Computed values

Calculations on the reaction P-O + CH3OH → P-OCH3 + H-O of one molecule with one P-O bond in BPSG (Si28B6P4O75 model, Si:B:P = 14:3:2) (one representative bond, r = 1.57 Å, attacked atom P (neighbors O ×4), leaving atom O (neighbors P ×1, Si ×1, bond angle 123°)) with r²SCAN on r²SCAN+rVV10 geometries (remark: not checked against measurements; the glass is a bond-switching model) yield an energy of the molecule beside the bond before it reacts (relative to the free gas and the empty glass) of -0.28 eV.
Calculations on a complex of S replacing O and the Si vacancy in α-quartz silicon dioxide (P3_221, No. 154) (global-minimum configuration found for each charge state) with HSE06 (remark: depends on the cell's size; not checked against measurements) yield a pressure coefficient of the transition level's height above the valence band (+2/0) of -37 meV/GPa and a pressure coefficient of the transition level's depth below the conduction band (+2/0) of 142 meV/GPa.
With r²SCAN on HSE06 geometries, we obtain for a complex of Al replacing Zn and Cu replacing Zn in zinc(II) oxide (charge +1, spin 1/2, about Cs symmetry, nucleus: Zn with 4 O at 1.96 to 1.97 Å, 3.28 Å from the atom with the most spin, mean of 2 alike) (remark: the isotropic part lacks core polarization) an isotropic ⁶⁷Zn hyperfine coupling a of -2.14 MHz and an axial ⁶⁷Zn hyperfine coupling b (A∥ = a + 2b) of 0.28 MHz.
Calculations on a substitutional S dopant in niobium metal with r2SCAN (remark: the same calculation in PBEsol missed its lab check) yield a relaxation volume of -3.6 Å³, a slope of the formation energy with tensile biaxial strain in the (110) plane (minimum over orientations) of -16 meV/%, a slope of the formation energy with tensile biaxial strain in the (110) plane (maximum over orientations) of 53 meV/% and a slope of the formation energy with tensile strain under uniaxial stress along [100] of 12 meV/%.
Calculations on the gas-phase dissociative electron attachment e⁻ + PhCF3 → Ph⁻ + CF3 (parent molecule: trifluoromethylbenzene) with CCSD(T)//ωB97X-D3(BJ) (remark: not checked against measurements) yield a thermochemical threshold energy at 0 K of 3.64 eV.
Calculations on GaN (wurtzite), In content 16.7% of cation sites ((0001)-oriented film at 0% epitaxial strain, biaxial, one Ga40In8N48 special quasirandom structure, uniform switching through the hexagonal layered (h-BN-type) phase) with r2SCAN (remark: not checked against measurements) yield a switching barrier of 542.1 meV per formula unit, an energy of the reversed state relative to the start, with the dopants left in place of 0.1 meV per formula unit and a spontaneous polarization (half the charge switched along c) of 128.1 μC/cm².
With r²SCAN on HSE06 geometries, we obtain for a complex of Mg replacing Al and Y replacing Al in aluminium nitride (charge +1, spin 1, about C1 symmetry, nucleus: Y with 5 N at 2.14 to 2.83 Å, part of the defect, 2.19 Å from the atom with the most spin) (remark: the isotropic part lacks core polarization) an isotropic ⁸⁹Y hyperfine coupling a of -6.07 MHz and an axial ⁸⁹Y hyperfine coupling b (A∥ = a + 2b) of -7.10 MHz.
With RPBE//r²SCAN+rVV10, we obtain for the reaction CCl4(g) → CCl3* + Cl* (dissociative adsorption; CCl3 goes to the As atom and Cl to the Ga atom) at a threefold atom at the trench's edge and the dimer atom that it bears (bare Ga and bare As) on clean GaAs(001)-β2(2×4) (2.55 nm² surface cell) (remark: r2SCAN+rVV10 missed its lab check on barriers; a carrier lies partly on the slab's underside; a spin crossing wasn't calculated; a structure isn't fully relaxed; its electronic state is in doubt; the path was followed in a higher electronic state) an activation barrier (from the adsorbed state) of 0.44 eV, a transition-state energy (relative to the separated reactants) of 0.72 eV, a reverse barrier of 1.84 eV and an overall barrier (largest rise from any state to a later one) of 0.72 eV.
Calculations on N on Si's site with added H near the interface of nitrided SiO2 on Si(001) (7.6 angstroms inside the silicon from interface 1) with HSE06 (remark: one site in one model; one charge is only metastable; the passivant doesn't stay bonded at the defect; this method missed its lab check) yield a transition level above valence band of Si (+1/0) of -0.34 eV.
Calculations on an O atom (bonded to 3 Ga; 2.90 Å from the defect) at an O vacancy holding one H (charge +1; as H on metal; the missing O was bonded to 4 Ga; nearest metals Ga at 1.9 Å, Ga at 2.2 Å, Ga at 2.3 Å, Ga at 2.5 Å and Ga at 3.3 Å) in In-Ga-O in the amorphous phase (In:Ga at. ratio 1:5) with r2SCAN (remark: such values missed their lab check; a learned potential made the glass) yield a quadrupole coupling C_Q of ¹⁷O of 5.59 MHz and a field-gradient asymmetry η of 0.58.
With r²SCAN+rVV10, we obtain for the removal of one surface atom as H2O(g) on reorganized amorphous InGaZnO4 surface with OH termination after HCl adsorption to a coverage of 5.2 nm⁻² (1.16 nm² surface cell) (remark: not checked against measurements; a rebuilt layer, which a real surface needn't reach; an upper bound; one patch of a glass that a learned potential made) a removal energy (at the easiest site found, with any ligands taken from the surface) of 0.98 eV.
Calculations on vacancy-assisted Ir migration in Al3Ni2 (P-3m1, No. 164) (substitutional on the Ni site, paired with V_Ni) with r2SCAN (remark: not checked against measurements; activation energies built on it missed their lab check) yield a migration barrier (within the (001) plane) of 3.20 eV, a upper bound on the migration barrier (in all three dimensions) of 3.30 eV and a top of the highest hop in which the guest moves (above the lowest guest-vacancy pair) of 3.20 eV.
With r²SCAN+rVV10, we obtain for polar orthorhombic ZrO2 (space group 29) with a cation-site Sn fraction of 6.25% (coherently strained (001) film, +2% biaxial, disorder represented by one Zr30Sn2O64 quasirandom cell, single ferroelectric domain, 1-axis long, 3-axis parallel to the fluorite-referenced polarization) (remark: not checked against measurements) a piezoelectric constant e33 of -2.43 C/m², a piezoelectric constant e31 of -3.44 C/m², a piezoelectric constant e32 of -2.33 C/m², a piezoelectric constant e15 of -0.57 C/m² and a piezoelectric constant e24 of 0.53 C/m².
With r²SCAN+rVV10, we obtain for a ferroelectric o-phase (Pca21) Hf0.5Zr0.5O2 (001) layer between two grounded W (110) contacts (film of 8 cation layers, cation-ordered alloy, lattice-matched bcc W, sharp interfaces and a single domain, cubic fluorite as the P = 0 reference, upward polarization, one extra O atom between bottom-counted cation planes 2 and 3, areal density (1/79) Å⁻², no net charge in the cell, plane numbering starting at the interface P points away from) (remark: not checked against measurements; the added atom left the layer that it was put in) a density of states at the Fermi level in cation plane 7 of 0.0088 per eV per cation and a density of states at the Fermi level in cation plane 8 of 0.21 per eV per cation.
Calculations on a complex of B replacing Ga and the N vacancy in gallium(III) nitride (M_tot = 1 μ_B at q = +2, M_tot = 0 μ_B at q = +1, metastable state at q = +1) with DD-r²SCAN (remark: one charge is never the lowest (negative U); such values missed their lab check) yield a relaxation energy (charge +2, from the geometry of charge +1) of 0.96 eV, a Huang Rhys factor (charge +2, from the geometry of charge +1) of 40, an effective phonon energy (charge +2, along the +2/+1 configuration coordinate) of 21 meV, a relaxation energy (charge +1, from the geometry of charge +2) of 1.05 eV, a Huang Rhys factor (charge +1, from the geometry of charge +2) of 38 and an effective phonon energy (charge +1, along the +2/+1 configuration coordinate) of 25 meV.
Calculations on an O atom (bonded to 2 In, 1 Ga and 1 Zn at 1.90 to 2.20 Å) in amorphous indium gallium zinc oxide with an atomic ratio of In:Ga:Zn = 2:1:3 (quenched structure 5, no defects) with LAK on r²SCAN geometries (remark: such values missed their lab check; a learned potential made the glass) yield a quadrupole coupling C_Q of ¹⁷O of 2.57 MHz.
Calculations on the reaction Ru(acac)2(CO)2* → Ru(acac)(CO)2* + acac* on Al-terminated RuAl(100) (acac: acetylacetonate) with r²SCAN+rVV10//rev-vdW-DF2 (remark: this method puts whole depositions too far uphill) yield a reaction energy (each species adsorbed separately) of -1.42 eV.
With binary-encounter-Bethe (BEB) theory on G0W0 levels//ωB97X-D3(BJ), we obtain for gaseous Ga(OSiH3) (name: (siloxo)gallium) (remark: this method missed its lab check) a peak total electron-impact ionization cross section of 9.19 Å².
With binary-encounter-Bethe (BEB) theory on G0W0 levels//ωB97X-D3(BJ), we obtain for gaseous O2 (name: oxygen) (remark: not checked against measurements) a total electron-impact ionization cross section at 15 eV of 0.104 Å², a total electron-impact ionization cross section at 20 eV of 0.416 Å², a total electron-impact ionization cross section at 30 eV of 1.28 Å², a total electron-impact ionization cross section at 50 eV of 2.27 Å², a total electron-impact ionization cross section at 70 eV of 2.68 Å² and a total electron-impact ionization cross section at 100 eV of 2.86 Å².
Calculations on an ordered monolayer of the amine C8H19N (R-NH2 → RNH2*, R = octyl) on bare (110) surface of NiAl (molecular coverage 4.33 nm⁻², 1 per periodic cell) with optB88-vdW on rev-vdW-DF2 geometries (remark: this kind of calculation missed its lab check; such changes were mostly too negative; noisy by about 0.05 eV) yield a change in work function on coating of -2.92 eV.
Calculations on the gas-phase dissociative ionization e⁻ + Zr(NCO)(NMe2)3 → Zr(NMe2)3⁺ + NCO + 2 e⁻ with B2GP-PLYP-D3(BJ)//ωB97X-D3(BJ) (remark: not checked against measurements) yield a thermochemical threshold energy at 0 K of 10.73 eV.
Calculations on Cr replacing B in cubic boron nitride (charge +1, spin 1, about Td symmetry, nucleus: Cr with 4 N at 1.77 Å, part of the defect and with the most spin) with HSE06 yield a net spin on the atom (in its Voronoi cell) of 1.970 electrons, a net s spin on the atom (in its PAW sphere) of 0.018 electrons, a net p spin on the atom (in its PAW sphere) of -0.005 electrons and a net d spin on the atom (in its PAW sphere) of 1.983 electrons.
With DD-PBE0 + transition-state theory with r²SCAN prefactors, we obtain for H_i in a-In-Sn-O (In:Sn = 5:1) (mean across sites) (remark: a learned potential made the glass; not checked against measurements) a log10 of the lowest-barrier hop's rate per second (charge +1, the proton moves to another O, at 100 °C) of 5.4, a log10 of the lowest-barrier hop's rate per second (charge +1, the proton moves to another O, at 250 °C) of 7.6 and a log10 of the lowest-barrier hop's rate per second (charge +1, the proton moves to another O, at 400 °C) of 8.7.
With DD-r²SCAN, we obtain for W on Hf's site in HfO2 (Pca21) (net spin 0 μB at charge +2 and 1 μB at charge +1) (remark: such barriers missed their lab check, and real ones can be far lower) a Marcus capture barrier (electron capture at charge +2) of 1.62 eV, a classical capture barrier from the configuration-coordinate curves (hole capture at charge +1) of 1.54 eV and a Marcus capture barrier (hole capture at charge +1) of 1.29 eV.